Calculated properties

When the product complex of the gas-phase protolysis MnCp2 + CH3OH → Mn(CH3O)Cp + CpH (sextet) is calculated with ωB97X-D3(BJ), the H-C bond distance (bond that forms during the reaction) is 1.11 angstrom and the Mayer bond order of the new H–C bond made by the reaction is 0.89. We ran ωB97X-D3(BJ) on the gas-phase TS for protolytic formation of Sn(CH3)(OH)3 from Sn(CH3)2(OH)2 and H2O with release of CH4 (reaction path with 2S+1 = 1) and found that its bond-forming H···C distance is 1.37 angstrom and its H–C Mayer bond order (forming bond) is 0.49. When the gas-phase TS for protolytic formation of B(OH)3 from B(CH3)(OH)2 and H2O with release of CH4 (reaction path with 2S+1 = 1) is calculated with ωB97X-D3(BJ), the bond-forming H···C distance is 1.41 angstrom and the H–C Mayer bond order (forming bond) is 0.39. We ran ωB97X-D3(BJ) on the gas-phase TS for protolytic formation of ZnH2 from ZnH(C2H5) and H2 with release of C2H6 (reaction path with 2S+1 = 1) and found that its bond-forming H···C distance is 1.53 angstrom and its H–C Mayer bond order (forming bond) is 0.26. When the product complex of the gas-phase protolysis RuCp2 + CH3CH2OH → Ru(CH3CH2O)Cp + CpH (singlet) is calculated with ωB97X-D3(BJ), the H-C bond distance (bond that forms during the reaction) is 1.10 angstrom and the Mayer bond order of the new H–C bond made by the reaction is 0.93. When the transition state of the gas-phase protolysis Rh(CH2CHCHCH2)Cp + HI → Rh(CH2CHCHCH2)I + CpH (reaction path with 2S+1 = 1) is calculated with ωB97X-D3(BJ), the bond-forming H···C distance is 1.26 angstrom and the H–C Mayer bond order (forming bond) is 0.58. We ran ωB97X-D3(BJ) on the transition state of the gas-phase protolysis Ta(CH3)3Cl2 + HCl → Ta(CH3)2Cl3 + CH4 (singlet path) and found that its bond-forming H···C distance is 1.52 angstrom and its H–C Mayer bond order (forming bond) is 0.26. When the gas-phase TS for protolytic formation of BCl2CH3 from BCl(CH3)2 and HCl with release of CH4 (reaction path with 2S+1 = 1) is calculated with ωB97X-D3(BJ), the bond-forming H···C distance is 1.41 angstrom and the H–C Mayer bond order (forming bond) is 0.32.